First-principles data

crystal  case  theory  remark  result
a 2-atom Au cluster on monolayer 1T-HfS2  lowest form found, unreacted with the surface  DFT-PBEsol  the same calculation in r2SCAN+rVV10 missed its lab check  per-atom energy with the bulk metal as zero 1.68 eV; cohesive energy per atom of the adsorbed cluster, including its bonding to the surface, vs. free atoms (positive = bound) 2.05 eV
supported Ir_6 cluster on bare TiN(111), Ti-terminated  lowest total energy among the structures sampled, no cluster-surface reaction  DFT-PBEsol  the same calculation in r2SCAN+rVV10 missed its lab check; a larger cell may hold a lower, longer shape; the slab's magnetism may be an artefact  per-atom energy with the bulk metal as zero -0.33 eV; cohesive energy per atom of the adsorbed cluster, including its bonding to the surface, vs. free atoms (positive = bound) 8.71 eV; reaction energy for dissociation into adsorbed fragments of 4 and 2 atoms 0.13 eV; reaction energy for dissociation into adsorbed fragments of 3 and 3 atoms 0.03 eV
a 3-atom Pd cluster on Si(111), with one CH3 on each top Si atom  lowest form found, unreacted with the surface  rev-vdW-DF2  the same calculation in r2SCAN+rVV10 missed its lab check; rests on an intact structure that is metastable against reacting with the surface  per-atom energy with the bulk metal as zero 2.32 eV; cohesive energy per atom of the adsorbed cluster, including its bonding to the surface, vs. free atoms (positive = bound) 1.70 eV
Ni_5 on α-cristobalite SiO₂(101) with 4.9 F/nm²  lowest total energy among the structures sampled, no cluster-surface reaction  rev-vdW-DF2  the same calculation in r2SCAN+rVV10 missed its lab check  per-atom energy with the bulk metal as zero 2.28 eV
W4/MoS₂ monolayer, freestanding, with 1 in 16 top S atoms vacant  lowest total energy among the structures sampled, no cluster-surface reaction  r2SCAN+rVV10  this method missed its lab check; rests on an intact structure that is metastable against reacting with the surface  per-atom energy with the bulk metal as zero 3.08 eV; cohesive energy per atom of the adsorbed cluster, including its bonding to the surface, vs. free atoms (positive = bound) 5.27 eV
a 4-atom Pd cluster on Co(0001)  lowest form found, unreacted with the surface  RPBE  the same calculation in r2SCAN+rVV10 missed its lab check; this method wrongly makes the bulk metal magnetic  per-atom energy with the bulk metal as zero 0.09 eV
Rh_2/m-HfO₂(1̄11) (clean surface)  lowest total energy among the structures sampled, no cluster-surface reaction  DFT-PBEsol  the same calculation in r2SCAN+rVV10 missed its lab check  per-atom energy with the bulk metal as zero 2.60 eV; cohesive energy per atom of the adsorbed cluster, including its bonding to the surface, vs. free atoms (positive = bound) 4.08 eV
Cu 3-atom cluster on dimerized Ge(100)-(2×1) carrying a single H on every dimer atom  lowest total energy among the structures sampled, no cluster-surface reaction  DFT-PBEsol  the same calculation in r2SCAN+rVV10 missed its lab check; rests on an intact structure that is metastable against reacting with the surface; the flat form isn't level  per-atom energy with the bulk metal as zero 1.38 eV; cohesive energy per atom of the adsorbed cluster, including its bonding to the surface, vs. free atoms (positive = bound) 2.69 eV
Pd5 cluster on W(110)  lowest total energy among the structures sampled, no cluster-surface reaction  r2SCAN+rVV10  this method missed its lab check; this method wrongly makes the bulk metal magnetic  per-atom energy with the bulk metal as zero -0.72 eV
a 3-atom Ru cluster on bare monoclinic ZrO2(-111)  lowest form found, unreacted with the surface  DFT-PBEsol  the same calculation in r2SCAN+rVV10 missed its lab check; a cluster changed between flat and heaped in this method; its magnetic state differs between methods; the flat form isn't level  per-atom energy with the bulk metal as zero 3.12 eV; cohesive energy per atom of the adsorbed cluster, including its bonding to the surface, vs. free atoms (positive = bound) 4.65 eV
W_5/ML-MoTe₂ (ML = monolayer)  lowest total energy among the structures sampled, no cluster-surface reaction  r2SCAN+rVV10  this method missed its lab check  per-atom energy with the bulk metal as zero 3.69 eV; cohesive energy per atom of the adsorbed cluster, including its bonding to the surface, vs. free atoms (positive = bound) 4.67 eV
a 5-atom Pd cluster on bare θ-TaN(0001), ending in Ta  lowest form found, unreacted with the surface  r2SCAN+rVV10  this method missed its lab check; a larger cell may hold a lower, longer shape; the program warned about an electronic state; the slab's magnetism may be an artefact; this method wrongly makes the bulk metal magnetic; a cluster changed between flat and heaped in this method  per-atom energy with the bulk metal as zero -1.02 eV
a 3-atom Co cluster on monolayer h-BN  lowest form found, unreacted with the surface  r2SCAN+rVV10  this method missed its lab check; the reference is hcp Co, though this method puts fcc lower  per-atom energy with the bulk metal as zero 3.05 eV